Calculated properties

With PBEsol (partly with r2SCAN force constants) + T-matrix and Boltzmann transport, we obtain for a Ca_Si center in β-SiC (charge +1, 3 unpaired electrons, no free-carrier scattering, 1e20 defects/cm³) (remark: the same calculation in r2SCAN missed its lab check on dopants that give free carriers; the defect's scattering is probably a little low; leaves out scattering by the defect's spin or reorientation; may not be converged in the phonon mesh; from a small supercell, whose images affect the defect strongly) a lattice thermal conductivity reduction at 300 K of 63 % and a defect-induced thermal resistivity at 300 K of 3.6 m K/kW.

Calculations on Ba on Ga's site in zinc-blende GaAs (F-43m) (charge -1, Ba relaxed off the site, no free-carrier scattering, 1e20 defects/cm³) with r2SCAN + T-matrix and Boltzmann transport (remark: this method missed its lab check on dopants that give free carriers; the defect's scattering is probably a little low; rough, as an atom is too loosely held to be harmonic) yield a lattice thermal conductivity reduction at 300 K of 66 % and a defect-induced thermal resistivity at 300 K of 45 m K/kW.

With r2SCAN + T-matrix and Boltzmann transport, we obtain for a F_i center in diamond (C) (charge +1, no free-carrier scattering, 1e20 defects/cm³) (remark: this method missed its lab check on dopants that give free carriers; rough, as an atom is too loosely held to be harmonic) a lattice thermal conductivity reduction at 300 K of 62 % and a defect-induced thermal resistivity at 300 K of 0.70 m K/kW.

Calculations on Cl on N's site in wurtzite GaN (P63mc) (charge +2, no free-carrier scattering, 1e20 defects/cm³, averaged over directions) with r2SCAN + T-matrix and Boltzmann transport (remark: this method missed its lab check on dopants that give free carriers; the defect's scattering is probably a little low) yield a lattice thermal conductivity reduction at 300 K of 50 % and a defect-induced thermal resistivity at 300 K of 4.2 m K/kW.